Computed values

DFT (LDA) run on ordered Sn0.25Ge0.75 (P-3m1), +1.6% biaxial strain in (0001), no Poisson relaxation finished: E_strained − E_unstrained = 6.011 meV atom⁻¹, mean biaxial stress (tension positive) = 2.347 GPa
PET-OMAD-S (machine-learned potential) run on Ga6P5As (P3m1), (0001) in-plane biaxial strain of +2% finished: E_strained − E_unstrained = 8.785 meV atom⁻¹, mean biaxial stress (tension positive) = 3.335 GPa
MACE-MPA-0 (machine-learned potential) run on ordered ScGa0.5Al0.5O3 (Cm), -3% strain along [010], no Poisson relaxation finished: E_strained − E_unstrained = 9.979 meV atom⁻¹, uniaxial stress (tension positive) = -9.640 GPa
DFT (r2SCAN) run on β-ZnNi (Pm-3m), -3.6% [001] uniaxial strain (remark: doubtful) finished: E_strained − E_unstrained = -0.050 meV atom⁻¹
optB88-vdW run on rhombohedral AlLaO3 (R-3c), (0001) in-plane biaxial strain of +0.8% finished: E_strained − E_unstrained = 1.835 meV atom⁻¹, mean biaxial stress (tension positive) = 3.295 GPa
GFN1-xTB (tight binding) run on Ga6N5P (Cm), (001) in-plane biaxial strain of +1.5% finished: E_strained − E_unstrained = 3.093 meV atom⁻¹, mean biaxial stress (tension positive) = 2.238 GPa
DFT-PBEsol run on TaBiSr2O6 (Amm2), (010) in-plane biaxial strain of +2% finished: E_strained − E_unstrained = 3.157 meV atom⁻¹, mean biaxial stress (tension positive) = 1.702 GPa
DFT-PBEsol run on ordered Sc0.5In0.5N (P3m1), (0001) in-plane biaxial strain of -3% finished: E_strained − E_unstrained = 19.32 meV atom⁻¹, mean biaxial stress (tension positive) = -7.152 GPa
PET-OMat-S (machine-learned potential) run on HfCdSi2O7 (C2), (100) in-plane biaxial strain of -2.4% finished: E_strained − E_unstrained = 9.585 meV atom⁻¹, mean biaxial stress (tension positive) = -5.151 GPa
PET-OMat-S (machine-learned potential) run on Zn2Ta (Cmmm), +1.6% [001] uniaxial strain finished: E_strained − E_unstrained = 2.060 meV atom⁻¹, uniaxial stress (tension positive) = 2.849 GPa
rigid-ion Morse (force field) run on Al2GeSiO7 (Cm), (001) in-plane biaxial strain of -2.25% finished: E_strained − E_unstrained = 12.29 meV atom⁻¹, mean biaxial stress (tension positive) = -8.807 GPa
MACE-MPA-0 (machine-learned potential) run on MnB2VO6 (R-3), [11-20]–[1-100] shear strain: +1.12% finished: E_strained − E_unstrained = 0.303 meV atom⁻¹, shear stress component = 0.887 GPa
r2SCAN+D3(BJ) run on 2H-SnS2 (P-3m1), (0001) in-plane biaxial strain of -2.4% finished: E_strained − E_unstrained = 14.36 meV atom⁻¹, mean biaxial stress (tension positive) = -4.333 GPa
DFT-PBEsol run on ordered In0.5Ga0.5P0.5As0.5 (Pm), +2.4% biaxial strain in (100), no Poisson relaxation finished: E_strained − E_unstrained = 11.65 meV atom⁻¹, mean biaxial stress (tension positive) = 3.282 GPa
PET-OMAD-S (machine-learned potential) run on AlZnScO4 (R3m), (0001) in-plane biaxial strain of +2% finished: E_strained − E_unstrained = 7.585 meV atom⁻¹, mean biaxial stress (tension positive) = 5.413 GPa
GFN1-xTB (tight binding) run on AlGaInP3 (Cm), (100) in-plane biaxial strain of -0.8% finished: E_strained − E_unstrained = 1.274 meV atom⁻¹, mean biaxial stress (tension positive) = -1.097 GPa